gaseous RuBr(CO)4, name: bromotetracarbonylruthenium | ωB97M-V//ωB97X-D3(BJ) | √⟨r²⟩ of the orbital emptied upon vertical ionization 1.9 Å
gas-phase reaction LaHCl2 → LaCl2 + H | CCSD(T)//PBE0-D3(BJ) (remark: not checked against measurements) | bond dissociation enthalpy (BDE) at 298 K 288.1 kJ mol⁻¹